Within r2SCAN meta-GGA, MgAl2Se4 (space group I-4, no. 82) is found to have a ΔE for loss of solid elemental Se of 1.74 eV per Se atom and a mass fraction released as Se in the first step of 60.1 %.